First-principles data

Formula & Symmetry & Functional & Quasiparticle residue at the top of the valence band & Z$_{CBM}$ \\
\hline
copper(I) vanadate (Cu$_3$VO$_4$) & I-42m, No. 121 & GW (G0W0 from r2SCAN) & 0.60 & 0.76 \\